Calculated properties

crystal  system  functional  remark  stable charge state at the VBM of 4H-SiC [e]  stable charge state at the CBM of 4H-SiC [e]
O vacancy with added 2 H near the interface of SiO2 on the polar faces of 4H-SiC  2.6 Å into the amorphous SiO2 from interface 1, the Si face, (0001), of 4H-SiC against SiO2  HSE06  one site in one model; shallow levels aren't counted; includes a wider rearrangement of the stack; its rebonding leaves an atom further out short of a bond  2  0.00